With RPBE, we obtain for O at the asymmetric 104° grain boundary (2 -3 5)/(-1 0 -1) in MnP-type NiSi (lowest arrangement found, 3.16 solute atoms per nm²) (remark: not checked against measurements; the solute changed the boundary's structure; may depend on the cell's size) a mean segregation energy E_seg per solute atom referenced to the lowest-energy site in bulk NiSi (negative = favorable) of -2.54 eV.